Computed values

- quaternary Heusler CrFeCoGe (space group F-43m), +1.6% biaxial strain in the (001) plane, other dimensions held: HSE12s calculated band gap 0.00 eV
- B-Ta2O5 (space group C2/c): GW (G0W0 from r2SCAN) calculated band gap 4.70 eV [experiment: Ta2O5 (phase not stated): band gap = 4.0 eV]
- C4H6N4O3S2 (space group P-1), under biaxial strain of -0.5% in the (100) plane: HSE06+D3(BJ) calculated band gap 4.42 eV
- C18H24N2O4 (space group P-1): r2SCAN0 calculated band gap 2.46 eV